DFT results

IrCo2Al4 (space group Cmmm, No. 65) | PBEsol | formation energy -0.62 eV per atom
Mg2Pd9In (space group P4/mmm, No. 123), Va(Mg)^{×}, 24-atom cell | PBEsol+DMFT | largest paramagnetic-state d-shell local moment at long times 0.118 μ_B | largest instantaneous d-shell magnetic moment 0.660 μ_B
ordered Mg0.25Cd0.25Zn0.5Te (space group R3m, No. 160), Va(Te)^{×} (next to 3 Mg and 1 Zn), 32-atom cell | r2SCAN | mean radial displacement of the defect's first coordination shell (positive outward) -0.350 Å | largest host-atom relaxation distance 0.888 Å
MnCoPd2Ni8 (space group I4mm, No. 107) | r2SCAN+rVV10 | total magnetic moment per atom 0.99 μB per atom
MgPbS2 (space group R-3m, No. 166) | LDA (remark: doubtful: it includes the strain energy of another functional's geometry) | formation energy -1.01 eV per atom
In2ZrSe3 (space group P21/m, No. 11), sheet, 2 layers | r2SCAN+rVV10+SOC | conduction band minimum below the vacuum level 4.08 eV
MgLa4Cu (space group P4/mmm, No. 123) | PET-OMAD-S (machine-learned potential) (remark: doubtful: it relaxed to a cell whose proportions differ from the given one's by over 8%) | cell volume per atom 28.9 Å3/atom
BaPt2CuGa4 (space group R-3m, No. 166) | PET-OMAD-S (machine-learned potential) | formation energy -0.51 eV per atom
CoPtNi2Al4 (space group P4mm), (110) surface, 6.1 Å film | PET-OMat-S (machine-learned potential) | γ_surf 1.54 J m-2
CrPd14Ag (space group P4/mmm, No. 123), B(i)^{×}, 32-atom cell, from the pure elements | HSE06 (remark: doubtful: it includes the strain energy of another functional's geometry) | defect formation energy -1.10 eV
ScAgTe2 (space group R3m, No. 160), (11-20)-oriented surface, 8.4 Å film | mBEEF | calculated min. direct gap 1.325 eV
orthorhombic CaF2, Mg(Ca), 1 in 8 | HSE06 | calculated maximum bandgap in the neighbourhood of the Fermi energy 9.380 eV | calculated energy gap between occupied and unoccupied states 9.380 eV; vs measured: undoped CaF2 (Fm-3m): band gap = 12.6 eV
quadruple perovskite CaCu3Mn4O12 | PBEsol+DMFT | largest paramagnetic-state d-shell local moment at long times 2.941 μ_B | largest instantaneous d-shell magnetic moment 3.133 μ_B
ScHf2NiCu2Al3 (space group Amm2, No. 38), (010)-oriented surface, 5.6 Å film | HSE06 | vacuum work function 3.40 eV
CsAg3Se2 (space group C2/m, No. 12), Mg(Ag) (next to 6 Ag and 3 Se), 1 in 18 | PBEsol | calculated maximum bandgap in the neighbourhood of the Fermi energy 0.207 eV | calculated energy gap between occupied and unoccupied states 0.000 eV
Fe6NiPtB8 (space group C2, No. 5) | r2SCAN | N(E) within ~0.4 eV of E_F 0.472 states/eV per atom | spin polarization around the Fermi energy -39.65 % | maximum local spin moment 1.719 μ_B